1. undoped Σ9 (221)[11̄0] symmetric-tilt GB of fcc Cu, tensile test perpendicular to the GB plane at 0 K with fixed in-plane lattice parameters, 40-site bicrystal 2.5 Å wide at its narrowest, GBs 12 Å apart, E_cut = 450 eV: r2SCAN (remark: not checked against measurements) last normal stress before it first gives way 13.2 GPa
2. (112̄2) symmetric tilt boundary of hcp ruthenium with tilt axis [11̄00], tensile test perpendicular to the GB plane at 0 K with fixed in-plane lattice parameters, 44-site bicrystal 4.7 Å wide at its narrowest, GBs 13 Å apart, E_cut = 450 eV: RPBE (remark: not checked against measurements) last normal stress before it first gives way 33.1 GPa